Relaxed structures from a DFT study of the recoil ejection of F from the surface of initially bare W(110), then modified (added F: 14.2 per nm²)

They can include metastable forms, forms that only their symmetry keeps from distorting, and reference structures, such as a clean host or a free molecule. Many lattices were held, and may come from another functional. Learned potentials proposed many of the starting structures, and made any amorphous part.

A slab (12 F and 60 W atoms), relaxed in r2SCAN with the first 24 atoms held:
72
Lattice="10.4849 0 0 -3.8127 8.0879 0 0 0 24.6" pbc="T T F"
W 1.43 0.674 2
W 6.672 0.674 2
W -0.953 2.022 2
W 4.289 2.022 2
W 1.906 3.37 2
W 7.149 3.37 2
W -0.477 4.718 2
W 4.766 4.718 2
W -2.86 6.066 2
W 2.383 6.066 2
W 0 7.414 2
W 5.242 7.414 2
W 0 0 4.235
W 5.242 0 4.235
W 2.86 1.348 4.235
W 8.102 1.348 4.235
W 0.477 2.696 4.235
W 5.719 2.696 4.235
W -1.906 4.044 4.235
W 3.336 4.044 4.235
W 0.953 5.392 4.235
W 6.196 5.392 4.235
W -1.43 6.74 4.235
W 3.813 6.74 4.235
W 1.441 0.663 6.482
W 6.683 0.663 6.481
W -0.954 2.032 6.475
W 4.289 2.032 6.475
W 1.917 3.359 6.482
W 7.16 3.359 6.481
W -0.477 4.728 6.475
W 4.765 4.728 6.475
W -2.849 6.055 6.482
W 2.394 6.055 6.482
W -0.001 7.424 6.475
W 5.242 7.424 6.475
W 0.456 2.694 8.673
W 5.698 2.694 8.673
W 0.932 5.39 8.673
W 6.175 5.39 8.673
W 1.409 8.086 8.673
W 6.651 8.086 8.673
W 2.875 1.318 8.763
W 8.117 1.318 8.763
W -1.891 4.014 8.763
W 3.351 4.014 8.763
W -1.414 6.71 8.763
W 3.828 6.71 8.763
W 1.391 0.711 10.808
W 6.634 0.711 10.808
W 1.867 3.407 10.808
W 7.11 3.407 10.808
W 2.344 6.103 10.808
W 7.586 6.103 10.808
W -0.805 1.898 11.034
W 4.438 1.898 11.034
W -0.328 4.594 11.034
W 4.914 4.594 11.034
W 0.149 7.29 11.034
W 5.39 7.29 11.034
F 2.31 1.999 12.278
F 7.555 1.999 12.277
F 2.788 4.695 12.277
F 8.031 4.695 12.277
F -1.979 7.39 12.277
F 3.265 7.391 12.277
F 4.252 0.488 12.623
F 9.496 0.487 12.624
F -0.512 3.183 12.623
F 4.729 3.183 12.624
F -0.036 5.88 12.623
F 5.206 5.879 12.624
